Formula	Symmetry	Method	Remark	Energy of formation [eV/atom]
Al2Cu2Pd2TiZr	No. 115	vdW-DF-C09	doubtful: it includes the strain energy of another functional's geometry	-0.57
Pb2Ge2SeTe3	No. 166	HSE06	doubtful: it includes the strain energy of another functional's geometry	-0.24
Pb2Se3S	No. 6	PET-OMat-S (machine-learned potential)	-	-0.29
Cs3Bi3Te2SSe3	Cm	PBEsol	-	-0.72
AlGa3Sb2As2	No. 42	r2SCAN	-	-0.33
MgRb2SiO4	No. 121	MACE-MPA-0 (machine-learned potential)	-	-2.24
In2SeS	No. 160	HSE06	-	-0.51
Mg2Cd2SeTe3	No. 156	PBEsol	-	-0.67
NbTaLu2Se8	No. 5	LDA	doubtful: it includes the strain energy of another functional's geometry	-1.02
SrAg2S2	P-3m1	WC	-	-0.92
Zr2Ta4C3	No. 157	AM05	-	-0.59
HgMg2S2Se	R3m	r2SCAN	-	-1.15
HgCa2NP	No. 123	PET-OMAD-S (machine-learned potential)	-	-0.63
TeSe2	No. 5	LDA	doubtful: it relaxed to a cell whose proportions differ from the given one's by over 8%	-0.01
silver tricyanomethanide	No. 46	r2SCAN+rVV10	doubtful: it includes the strain energy of another functional's geometry	0.46
Al2GaB6	R-3m	r2SCAN	-	0.12
ZnNaRbO2	No. 107	r2SCAN	-	-1.32
MgCa2S3	No. 164	r2SCAN	-	-2.17
ZnTi6Sb2	No. 189	PET-OMAD-S (machine-learned potential)	-	-0.40
Zn2CuMo	No. 123	PET-OMAD-S (machine-learned potential)	-	0.01
Zn2Zr3Hf	No. 99	rev-vdW-DF2	doubtful: it includes the strain energy of another functional's geometry	-0.18
Zn2AgSc	No. 216	MS-B86bl	-	-0.29
HZO	No. 88	LDA	doubtful: it includes the strain energy of another functional's geometry	-3.86
AlW4MgC2	No. 187	HSE06	-	0.11